DFT results

Within RPBE, a dangling orbital on arsenic back-bonded to one In and two Ga atoms close to where Al2O3 meets the In0.5Ga0.5As(110) surface (1.0 Å into the In0.5Ga0.5As from interface 1, the upper (110) face of In0.5Ga0.5As against Al2O3, total charge 0, reaction: among the atoms of As• + HCl, a step that breaks As-Ga, Al-O, Al-O, Al-O, Al-Cl and O-H and forms As-Cl, Ga-O, Al-O, Al-H, O-Al, Al-O and Al-H) (remark: one path at one site in one model; may include a change elsewhere in the stack; the reactants have a lower arrangement; not checked against measurements) is found to have an energy of the initial state with respect to the neutral dangling bond plus free HCl of 1.52 eV.